First-principles data

LaYO4 (space group P1, #1) by mBJ (remark: doubtful) -> m_e* 3.43 m₀
Co2NiAl3 (space group C2/m) by r²SCAN -> ΔH_f -0.36 eV/atom
VFeRhPt (space group Pmmm, #47), +1% uniaxial strain along [001] by r²SCAN (remark: doubtful; without LO-TO splitting) -> highest Γ-point phonon frequency 218 cm⁻¹
RbHS (space group Cmcm, #63), -2% biaxial strain in the (001) plane by r²SCAN+D3(BJ) (remark: without LO-TO splitting) -> highest Γ-point phonon frequency 2631 cm⁻¹
NbNiCuAl (space group F-43m, #216) by LDA -> ΔH_f -0.30 eV/atom
TiCr5Se6 (space group P-31m, #162) by MACE-MPA-0 (machine-learned potential) -> ΔH_f -0.40 eV/atom
LaZr2Ga2 (space group I4/mmm, #139) by PET-OMat-S (machine-learned potential) -> ΔH_f -0.43 eV/atom
ScPtRh2 (space group P4/mmm, #123), at 10 GPa by PBEsol+SOC -> computed band gap 0.00 eV